Within DFT (r2SCAN), a neutral Al-on-Ir antisite in RuIrNi2Al4 (R-3m) (32-atom cell, from the pure elements) is found to have a defect formation energy of 2.40 eV.